Computed values

gaseous NiCpF, name: (cyclopentadienyl)fluoronickel | ωB97M-V//ωB97X-D3(BJ) | E(anion, optimized) − E(anion, neutral geometry) -0.21 eV
gaseous Co(CO)2, name: dicarbonylcobalt | ωB97M-V//ωB97X-D3(BJ) (remark: a ground state's spin is unsure; spin-contaminated) | E(anion, optimized) − E(anion, neutral geometry) -0.13 eV
gaseous Ru(NH2)2, name: diamidoruthenium | ωB97M-V//ωB97X-D3(BJ) (remark: a ground state's spin is unsure; a structure keeps a stray imaginary mode) | E(anion, optimized) − E(anion, neutral geometry) -0.39 eV
gaseous ZrCpCl, name: chloro(cyclopentadienyl)zirconium | ωB97M-V//ωB97X-D3(BJ) (remark: a ground state's spin is unsure) | E(anion, optimized) − E(anion, neutral geometry) -0.06 eV
gaseous MoCl2(PMe3), name: dichloro(trimethylphosphine)molybdenum | ωB97M-V//ωB97X-D3(BJ) (remark: a ground state's spin is unsure) | E(anion, optimized) − E(anion, neutral geometry) -0.30 eV
gaseous MoH(CO)5, name: pentacarbonylhydridomolybdenum | ωB97M-V//ωB97X-D3(BJ) | E(anion, optimized) − E(anion, neutral geometry) -0.43 eV
gaseous MoOClI, name: chloroiodooxomolybdenum | ωB97M-V//ωB97X-D3(BJ) | E(anion, optimized) − E(anion, neutral geometry) -0.12 eV
gaseous MoCp(CO)3, name: tricarbonyl(cyclopentadienyl)molybdenum | ωB97M-V//ωB97X-D3(BJ) | E(anion, optimized) − E(anion, neutral geometry) -0.30 eV
gaseous NbS, name: niobium monosulfide | ωB97M-V//ωB97X-D3(BJ) (remark: a ground state's spin is unsure; spin-contaminated) | E(anion, optimized) − E(anion, neutral geometry) -0.03 eV
gaseous Re(OH)3, name: trihydroxorhenium | ωB97M-V//ωB97X-D3(BJ) | E(anion, optimized) − E(anion, neutral geometry) -0.41 eV
gaseous CoI(CO)3, name: tricarbonyliodocobalt | ωB97M-V//ωB97X-D3(BJ) (remark: a ground state's spin is unsure) | E(anion, optimized) − E(anion, neutral geometry) -0.56 eV
gaseous hfac, name: the neutral radical of the hexafluoroacetylacetonato ligand | ωB97M-V//ωB97X-D3(BJ) | E(anion, optimized) − E(anion, neutral geometry) -0.33 eV
gaseous FeCl(CO)3, name: tricarbonylchloroiron | ωB97M-V//ωB97X-D3(BJ) (remark: a ground state's spin is unsure; spin-contaminated) | E(anion, optimized) − E(anion, neutral geometry) -1.20 eV
gaseous AsOBr2, name: dibromooxoarsenic | ωB97M-V//ωB97X-D3(BJ) | E(anion, optimized) − E(anion, neutral geometry) -0.57 eV
gaseous Pd(hfac), name: (hexafluoroacetylacetonato)palladium | ωB97M-V//ωB97X-D3(BJ) | E(anion, optimized) − E(anion, neutral geometry) -0.34 eV
gaseous V(NMe2)2, name: bis(dimethylamido)vanadium | ωB97M-V//ωB97X-D3(BJ) (remark: a ground state's spin is unsure; spin-contaminated) | E(anion, optimized) − E(anion, neutral geometry) -0.11 eV
gaseous W(NtBu)(NMe2), name: (tert-butylimido)(dimethylamido)tungsten | ωB97M-V//ωB97X-D3(BJ) (remark: a ground state's spin is unsure) | E(anion, optimized) − E(anion, neutral geometry) -0.07 eV
gaseous MoCl5(NHMe2), name: pentachloro(dimethylamine)molybdenum | ωB97M-V//ωB97X-D3(BJ) | E(anion, optimized) − E(anion, neutral geometry) -0.41 eV
gaseous FeBr(CO)3, name: bromotricarbonyliron | ωB97M-V//ωB97X-D3(BJ) (remark: a ground state's spin is unsure; spin-contaminated) | E(anion, optimized) − E(anion, neutral geometry) -1.19 eV
gaseous ZrEtCl2, name: dichloro(ethyl)zirconium | ωB97M-V//ωB97X-D3(BJ) (remark: a ground state's spin is unsure) | energy change of the anion on optimisation from the neutral geometry to a rearranged minimum -0.47 eV